r2SCAN gives Ba3O2(O2) (Cmcm) a mass density of 5.67 g/cm3, an energy relative to competing phases of 61 meV/atom and a crystal binding energy relative to isolated atoms of 4.91 eV per atom.
r2SCAN+U gives F4 Fe1 Li2 (I4/mmm) a mass density of 2.79 g/cm3 and an energy relative to competing phases of 245 meV/atom.
r2SCAN predicts that Fe2 P1 W1 (I-42m) has a mass density of 10.65 g/cm3, a crystal binding energy relative to isolated atoms of 5.32 eV per atom and a total density of states (TDOS) at EF of 0.64 per eV per atom.
r2SCAN+U+rVV10 predicts that C1 Co1 F1 O3 (P4/nmm) has a mass density of 3.19 g/cm3 and an energy relative to competing phases of 183 meV/atom.
r2SCAN+U predicts that GeV2O6 (P42/mnm) has a mass density of 5.18 g/cm3 and an energy relative to competing phases of 2 meV/atom.
r2SCAN+rVV10 predicts that Mg1 Sb5 (P6_3/mcm) has a mass density of 6.22 g/cm3, an energy relative to competing phases of 147 meV/atom, a crystal binding energy relative to isolated atoms of 2.62 eV per atom and a total density of states (TDOS) at EF of 0.33 per eV per atom.
r2SCAN+U+rVV10 gives NiNbF8 (Cmmm) a mass density of 4.29 g/cm3 and an energy relative to competing phases of 89 meV/atom.
r2SCAN gives Cu2Be2GeO5 (R-3m) a mass density of 4.49 g/cm3, an energy relative to competing phases of 381 meV/atom, a crystal binding energy relative to isolated atoms of 4.87 eV per atom and a total density of states (TDOS) at EF of 0.21 per eV per atom.
r2SCAN+rVV10 predicts that Ir1 Sb1 Sc1 Te5 (P1) has a mass density of 7.31 g/cm3, an energy relative to competing phases of 70 meV/atom, a crystal binding energy relative to isolated atoms of 3.95 eV per atom and a total density of states (TDOS) at EF of 0.13 per eV per atom.
r2SCAN+U gives F4 Ni1 V1 (Cmmm) a mass density of 4.36 g/cm3 and an energy relative to competing phases of 53 meV/atom.
r2SCAN gives Mg1 N2 V1 (P2/c) a mass density of 4.56 g/cm3, an energy relative to competing phases of 28 meV/atom and a crystal binding energy relative to isolated atoms of 5.17 eV per atom.
r2SCAN+rVV10 predicts that S3 Si1 (P2_1/c) has a mass density of 2.17 g/cm3, an energy relative to competing phases of 84 meV/atom and a crystal binding energy relative to isolated atoms of 3.99 eV per atom.
r2SCAN predicts that Al1 C2 Cr3 Mg2 O12 (R3) has a mass density of 3.87 g/cm3 and a crystal binding energy relative to isolated atoms of 5.65 eV per atom.
r2SCAN gives Ba3 Bi4 Sn3 (P2_1/m) a mass density of 6.88 g/cm3, an energy relative to competing phases of 43 meV/atom, a crystal binding energy relative to isolated atoms of 3.15 eV per atom and a total density of states (TDOS) at EF of 0.23 per eV per atom.
r2SCAN+U gives Cu1 Fe2 O4 (P4_122) a mass density of 5.37 g/cm3 and an energy relative to competing phases of 32 meV/atom. As measured, Cu1 Fe2 O4 (spinel) has a density of 5.38 g/cm³.
r2SCAN+U predicts that KCr2OF5 (P4/mmm) has a mass density of 3.63 g/cm3.